Simulation summary

Formula; Symmetry; System; Functional; Remark; WF [eV]
trigonal Rh2Al3(10-10) surface; P-3m1; 10.8-Å-thick slab; rev-vdW-DF2; -; 4.67
trigonal Mg7In2(10-11) surface; P-31m; 8.1-Å-thick slab; WC; -; 3.37
monoclinic HfMoSn2Se8; C2/m; two-dimensional structure, 1-layer-thick film; HSE; not the ground state; 6.21
WC-type ZrSe(11-20) surface; P-6m2; 5.3-Å-thick slab; HSE; -; 3.62
monoclinic CoPtSe4; P2/m; two-dimensional structure, 1-layer-thick film; GGA-PBEsol; -; 5.40
hexagonal Sc3IrRh2Sn3(10-10) surface; P-62m; 12.8-Å-thick slab; TM; -; 4.09
tetragonal La2Au2Ga(1 0 0) surface; P4/mbm; 11.8-Å-thick slab; r2SCAN+SOC; -; 2.99
hexagonal HfAgZn(10-10) surface; P-62m; 13.4-Å-thick slab; BEEF-vdW; -; 4.30